Simulation summary

## ullmannite-type IrSbS, P incorporated on the S sublattice (PS), 1 in every 8 substituted
DFT-LDA results
remark: doubtful: it includes the strain energy of another functional's geometry
substitution energy E_sub: 0.88 eV

## CaPd2Sn(10-10) (space group P6_3/mmc), 3.9 Å thick layer
GGA-PBEsol results
work function: 3.42 eV